Calculations on Rb₃TiCl₂F₄ [No. 123] with r²SCAN+U yield a largest atomic moment of 0.70 μB, a magnetisation of 0.00 T and a lead of parallel spins over the best other order of -25 meV per magnetic atom.